First-principles data

r2SCAN meta-GGA gives trigonal CoMo2Ru7 (P3m1, No. 156) a volume of 13.7 Å³/atom.
HSE06 hybrid DFT predicts that rhombohedral BGa2InSb4 (R3m, No. 160) has a volume of 27.5 Å³/atom.
SevenNet-l3i5 (machine-learned potential) predicts that tetragonal Hf3O8Zr (P-4m2, No. 115) has a volume of 11.4 Å³/atom.
r2SCAN+D3(BJ) predicts that triclinic C6H12N4O8Ge (P-1, No. 2) has a volume of 10.0 Å³/atom.
r2SCAN meta-GGA gives hexagonal Pd3Pt (P6_3/mmc, No. 194) a volume of 15.1 Å³/atom.
DFT (PBEsol) gives In2TiBr2I4 (C2/m) a volume of 33.2 Å³/atom.
DFT (PBEsol) gives rhombohedral H6RhY (R-3m, No. 166) (-3% uniaxial strain along [0001]) a volume of 7.8 Å³/atom.
r2SCAN meta-GGA gives monoclinic Ca2O8Si3 (C2/m, No. 12) a volume of 10.4 Å³/atom.